DFT results

Crystal; System; Theory; Remark; Segregation energy from its most stable form, off the lattice sites beside an empty Si site, in bulk TiSi2 (negative if bound) (most stable site) [eV]
C substituting for Si at the coincidence interface of C54 TiSi₂(001) with Ru(0001); solute coverage of one atom per 0.79 nm², 1 surface cells matched to 3, twisted by 29.9°, Ru under 2% and 1.4% strain, shortest axis taken as a and longest as c; RPBE; "not checked against measurements; an idealized interface, with no sites tried inside the Ru; the solute relaxes over 1 Å off that site"; -0.58
C-for-Si substitution at the (131) twin interface in TiSi₂ with the C54 structure; 0.73 nm² of boundary area per solute atom, cell axes in order of increasing length a, b, c; RPBE; "not checked against measurements; the solute relaxes over 1 Å off that site"; -1.41